Calculated properties

reaction Rh(acac)(cod)* → Rh(cyclo[CH2CH2CHCHCH2CHCHCH])(acac)* + H* on Rh(211) precovered with 1.1 acac per nm², 1.78 nm² cell, acac: acetylacetonate, cod: 1,5-cyclooctadiene
functional: harmonic transition-state theory on RPBE//rev-vdW-DF2
remark: may be too fast, as any rise to the separated fragments isn't counted; the reactant is unbound in this method, so this means little
log10 of the forward rate coefficient in s⁻¹ at 200 °C: 7.4
log10 of the forward rate coefficient in s⁻¹ at 300 °C: 8.4
log10 of the forward rate coefficient in s⁻¹ at 400 °C: 9.1